Calculated properties

With rev-vdW-DF2, we obtain for the reaction Al(Me-amd)(C2H5)2* → Al(C2H5)2* + Me-amd* on Al/Cu-terminated η2-CuAl(001) (axes b < c < a) (Me-amd: N,N'-dimethylacetamidinate) a Al-N distance in the transition state (breaking bond) of 2.91 Å, a magnitude of the transition state's imaginary frequency (rigid slab) of 77 cm-1, a net Bader charge on the adsorbate in the transition state of -0.65 e and a zero-point correction to the forward barrier of 0.01 eV.
With rev-vdW-DF2, we obtain for the reaction AlH3(N(CH3)3)* → AlH3* + N(CH3)3* on Ru(0001) precovered with 3.1 Me-amd per nm² (1.59 nm² cell, Me-amd: N,N'-dimethylacetamidinate) (remark: the barrier may be too high, as the path starts above the reactants' lowest state) a Al-N distance in the transition state (breaking bond) of 2.53 Å, a magnitude of the transition state's imaginary frequency (rigid slab) of 43 cm-1, a net Bader charge on the adsorbate in the transition state of 0.37 e and a zero-point correction to the forward barrier of -0.04 eV.